First-principles data

According to r²SCAN+D3(BJ), Ta2Se5 (space group Pmmn, no. 59) (-1% biaxial strain in the (001) plane) has a hole mass (harmonic mean over directions) of 0.693 m_e, an energy relative to the unstrained cell of 1.386 meV/atom and a mean in-plane stress, positive in tension of -0.691 GPa.
At the DFT-HSE06 level, Zr2S (space group P63/mmc, no. 194) shows an energy of formation of -1.24 eV per atom.
At the BLYP level, Ca2HgO3 (space group Immm, no. 71) (remark: doubtful) shows a mean electronic relative permittivity of 6.256 and a long-wavelength refractive index (mean over directions) of 2.501.
At the DFT-r2SCAN level, CsGaSe2 (space group Immm) (at 8 GPa) shows an onset of strong absorption (10 per μm) of 3.441 eV, a reflectance at 589 nm of 19.21 %, a refractive index at 589 nm of 2.561, an extinction coefficient at 589 nm of 0.000, a refractive index at 193 nm of 2.499 and an extinction coefficient at 193 nm of 1.907.
According to DFT-r2SCAN, Cu2MnGeS4 (space group I-42m, no. 121) (+2% biaxial strain in the (001) plane) has a lattice constant a of 5.497 Å, a lattice constant c of 10.19 Å, a density of 4.131 g/cm³, a mean distance to the nearest neighbour of 2.290 Å, a shortest distance from Cu to its first shell of neighbours of 2.302 Å and a longest distance from Cu to its first shell of neighbours of 2.302 Å. Experimentally, unstrained Cu2MnGeS4 (orthorhombic, Pmn21) has a density of 4.11 g/cm³ (X-ray density).
At the DFT-r2SCAN level, InGa5P2As4 (space group Pm) (+2.4% biaxial strain in the (001) plane, other dimensions held) shows a calculated band gap of 0.66 eV.
According to DFT-PBEsol, VO2 (vanadium(IV) oxide) (space group Pnma, no. 62) (remark: doubtful) has a largest spin moment on one atom of 0.756 μB.
According to DFT-r2SCAN, Zr4TiTaN6 (space group Amm2, no. 38) (-2% biaxial strain in the (100) plane) has a density of states within about 0.4 eV of the Fermi level of 0.338 states/eV per atom, an energy relative to the unstrained cell of 18.25 meV/atom and a mean in-plane stress, positive in tension of -12.90 GPa.
At the DFT-r2SCAN level, BaRu2Ge2 (space group Fddd) shows a volume of 21.6 Å³ per atom.
At the PBEsol+D3(BJ) level, AlPTe2Se2 (space group P1, no. 1) (remark: doubtful) shows a hole mass (harmonic mean over directions) of 0.741 m_e.
According to DFT-HSE06, Ca2AlNbO6 (space group Fm-3m) has a mean electron mass of 0.82 electron masses.
According to DFT (LDA), CaTiO3 (calcium titanium trioxide) (space group P4/mbm, no. 127) has a mean electron mass of 0.55 electron masses.